When vacancy-ordered double perovskite Rb2SnBr6 (space group Fm-3m) is calculated with PBEsol (remark: doubtful), the hole mass (harmonic mean over directions) is 1.054 m_e. We ran PBE on yttrium cobalt antimonide (Y₅Co₂Sb) (space group #140) and found that its net moment is 0.00 μB/atom. We ran r2SCAN on WTiO4 (space group Cmmm) and found that its density of states within about 0.2 eV of the Fermi level is 0.619 states/eV per atom. We ran GFN1-xTB (tight binding) on titanium sulfide (TiS₃) (space group #11) (remark: doubtful) and found that its mean electron mass is 0.58 m_e. When barium zirconium titanium oxide (Ba₃ZrTi₂O₉) (space group #35) (biaxial ε∥ = +0.8%, (100) plane) is calculated with r2SCAN, the volume is 13.8 Å³/atom. We ran PBEsol on sodium iron oxide (NaFe₂O₃) (space group #164) (+1.5% [11̄00] uniaxial strain) (remark: not the ground state) and found that its largest spin moment on one atom is 3.838 μB. We ran PBE on yttrium scandium oxide (YScO₃) (space group #221) and found that its volume is 13.0 Å³/atom. We ran PBE on silver yttrium selenide (AgYSe₂) (space group #156) and found that its bulk modulus is 42 GPa.